[PBEsol] PtNi2Si in I4/mcm, no. 140: second-order elastic constant C33 = 375.7 GPa, second-order elastic constant C44 = 103.0 GPa, isotropic Poisson ratio (VRH) = 0.329, longitudinal sound speed in the polycrystalline material = 5.500 km/s, polycrystalline shear wave velocity = 2.779 km/s, ΘD (elastic) = 406.8 K
[HSE06] CaPdAlSi2 in I-4m2, no. 119: second-order elastic constant C33 = 214.8 GPa, second-order elastic constant C44 = 63.09 GPa, isotropic Poisson ratio (VRH) = 0.269, longitudinal sound speed in the polycrystalline material = 6.307 km/s, polycrystalline shear wave velocity = 3.546 km/s, ΘD (elastic) = 451.9 K